Simulation summary

compound, case, theory, remark, result
amorphous SiO2 with 4.1 OH per nm², "triisobutylaluminium adsorbed on a full inhibitor layer of (dimethylamino)trimethylsilane (bound by SiMe3(NMe2) + H* → SiC3H9* + C2H7N; 2.8 per nm²), 1.45 nm² cell", transition-state theory on HSE06-D3(BJ)//r2SCAN+rVV10, not checked against measurements; one patch of a glass that a learned potential made; the slab has a lower form; with estimated vibrations, log10 of the rate constant of molecular desorption in s⁻¹ (150 °C) 11.1; log10 of the rate constant of molecular desorption in s⁻¹ (250 °C) 12.7
clean Ru(0001), "tris(tert-butoxy)(hydroxy)silane adsorbed on a full inhibitor layer of butanethiol (bound by BuSH → C4H9S* + ½ H2; 5.7 per nm²), less one molecule per cell,, 1.57 nm² surface unit cell", transition-state theory on r2SCAN+rVV10, not checked against measurements; with estimated vibrations, log10 of the rate constant of molecular desorption in s⁻¹ (150 °C) 12.3
clean Cu(100), "tricarbonyl(trimethylenemethane)ruthenium adsorbed on a full inhibitor layer of aniline (bound by aniline → C6H6N* + ½ H2; 3.9 per nm²), 1.01 nm² surface unit cell", transition-state theory on rev-vdW-DF2//r2SCAN+rVV10, not checked against measurements; with estimated vibrations, log10 of the rate constant of molecular desorption in s⁻¹ (150 °C) 12.8
clean TiN (100) facet, "trimethylgallium adsorbed on a full inhibitor layer of aniline (bound by aniline → C6H6N* + ½ H2; 4.5 per nm²), 1.78 nm² surface unit cell", transition-state theory on rev-vdW-DF2//r2SCAN+rVV10, not checked against measurements; with estimated vibrations, log10 of the rate constant of molecular desorption in s⁻¹ (150 °C) 12.9
clean W(110), "(cyclopentadienyl)tris(dimethylamido)zirconium adsorbed on a full inhibitor layer of butanethiol (bound by BuSH → C4H9S* + ½ H2; 6.1 per nm²), less one molecule per cell,, 1.48 nm² surface unit cell", transition-state theory on r2SCAN+rVV10, not checked against measurements; the reference layer relaxed to a lower form; with estimated vibrations, log10 of the rate constant of molecular desorption in s⁻¹ (150 °C) 12.8